Calculated properties

rigid-ion Morse (force field) run on Rh2O3(II)-type iron(III) oxide (1 0 0) [Pbcn, orthorhombic], slab thickness = 10.3 Å finished: E_surf = 3.5 J/m² [lab value: Fe2O3 (R-3c): mean surface energy 1.357 J/m²]
evGW0@r2SCAN run on rhombohedral Sc6InN7 [R-3, rhombohedral] finished: calculated largest gap near EF = 1.691 eV, calculated E_LUMO − E_HOMO = 1.691 eV
HSE06 hybrid DFT run on trigonal MgZn2O3 (11-20) [P-3m1, trigonal], slab thickness = 9.0 Å finished: CBM depth below vacuum = 3.5 eV
r2SCAN+SOC run on Ti6CSb [R-3] finished: DOS near EF (about ±0.4 eV) = 0.723 states/eV per atom
revTPSS run on monoclinic SrZrPdTe3 [P21/m, monoclinic] (remark: doubtful: it includes the strain energy of another functional's geometry) finished: ΔEf = -1.1 eV/atom
PET-OMat-S (machine-learned potential) run on cubic TaCr2 [Fd-3m, cubic], Cd substituting for Ta, 1/8 substitution finished: ΔE_sub = 1.8 eV
PBEsol+DMFT run on CaAgRhH6 [F-43m], Ir substituting for Rh, 1 in 4 finished: largest screened d-shell local moment in the paramagnetic phase = 0.000 Bohr magnetons, largest equal-time local magnetic moment of any d shell = 1.063 Bohr magnetons
HSE06@PBE run on matlockite-type yttrium oxychloride (1 0 0), slab thickness = 7.7 Å finished: calculated direct band gap = 6.167 eV
PET-OMat-S (machine-learned potential) run on Zr2PtSi2 [P4/mbm], Cu substituting for Pt, 1 in 6 finished: ΔE_sub = 1.8 eV
HSE06 hybrid DFT run on AgGaTe2 [P-4m2] finished: calculated largest gap near EF = 0.512 eV, calculated E_LUMO − E_HOMO = 0.512 eV [lab value: AgGaTe2 (chalcopyrite, I-42d): band gap 1.35 eV]
TASK run on orthorhombic MgSiN2 [Pna21], Be substituting for Si, 1 in 8 finished: total magnetic moment per cell = 1.998 Bohr magnetons, maximum site-projected spin moment = 0.474 Bohr magnetons
HSE12s run on Zr3ScCo8Al4 [Pm-3m] finished: DOS near EF (about ±0.4 eV) = 0.384 states/eV per atom, DOS spin polarization near EF = -15.28 %, maximum site-projected spin moment = 1.869 Bohr magnetons